{"formula": "Sr3CuTa2O9", "sg": "C2/m", "xc": "r²SCAN+U", "mean atomic volume [Å³ per atom]": 12.9}
{"formula": "Rb5PaSe5", "sg": "C2/m", "xc": "r²SCAN+rVV10", "effective electron mass in the b direction [mₑ]": 29}
{"formula": "NiPuBr6", "sg": "C2/m", "xc": "r²SCAN+U+rVV10", "theoretical E_g [eV]": 0.88}
{"formula": "Na2AgPS4", "sg": "Pmn21", "xc": "hybrid DFT (HSE06)", "theoretical E_g [eV]": 3.03}
{"formula": "SnAs2O7", "sg": "P21/c", "xc": "DFT (r2SCAN)", "pressure coefficient of the band gap dE_g/dP [meV/GPa]": 62.5, "theoretical band gap volume deformation potential [eV]": -2.30, "theoretical logarithmic volume derivative of the minimum direct bandgap [eV]": -2.30, "bulk modulus B [GPa]": 36.9}
{"formula": "GaPt2CaGe", "sg": "P4/nmm", "xc": "DFT (r2SCAN)", "hyperbolic window width [eV]": 0.00, "mean imaginary dielectric constant ε₂ due to interband transitions at wavelengths of 800 to 2500 nm": 37}
{"formula": "PtLa2Ge", "sg": "P21/m", "xc": "DFT (r2SCAN)", "enthalpy of formation [eV per atom]": -1.09}
{"formula": "La6Sn2Te3Se", "sg": "C2/m", "xc": "r²SCAN+rVV10", "avg. Bader vol. (La) [Å^3]": 24.8, "avg. Bader vol. (Sn) [Å^3]": 43.9, "avg. Bader vol. (Te) [Å^3]": 43.5, "avg. Bader vol. (Se) [Å^3]": 35.9}